BiLa3O10Pd4 (space group Pm, #6) by DFT (r2SCAN) => density ρ 7.94 g/cm3, E_hull (compound itself excluded from the hull) 2 meV/atom, energy of cohesion 5.31 eV atom⁻¹
Tl3VSe4 (space group Pnma) by DFT (r2SCAN) => density ρ 6.49 g/cm3, E_hull (compound itself excluded from the hull) 7 meV/atom, energy of cohesion 3.28 eV atom⁻¹
CuLi2Si (space group F-43m, #216) by DFT (r2SCAN) => density ρ 3.58 g/cm3, E_hull (compound itself excluded from the hull) -15 meV/atom, energy of cohesion 3.21 eV atom⁻¹, electronic density of states at the Fermi level N(EF) 0.25 per eV per atom
AsRb2Te2 (space group C2/m, #12) by DFT (r2SCAN) => density ρ 3.92 g/cm3, E_hull (compound itself excluded from the hull) 51 meV/atom, energy of cohesion 2.58 eV atom⁻¹
Ge2Ir3Te (space group P2_1/c, #14) by r2SCAN+rVV10 => density ρ 13.86 g/cm3, E_hull (compound itself excluded from the hull) 103 meV/atom, energy of cohesion 5.77 eV atom⁻¹
Ge3O12Pb4Ti (space group R-3m, #166) by DFT (r2SCAN) => density ρ 9.26 g/cm3, energy of cohesion 4.83 eV atom⁻¹
Hf6O (space group P-31c, #163) by DFT (r2SCAN) => density ρ 13.28 g/cm3, E_hull (compound itself excluded from the hull) -20 meV/atom, energy of cohesion 6.72 eV atom⁻¹, electronic density of states at the Fermi level N(EF) 0.41 per eV per atom
O2Zr5 (space group C2/c, #15) by DFT (r2SCAN) => density ρ 6.77 g/cm3, E_hull (compound itself excluded from the hull) 6 meV/atom, energy of cohesion 6.58 eV atom⁻¹, electronic density of states at the Fermi level N(EF) 0.34 per eV per atom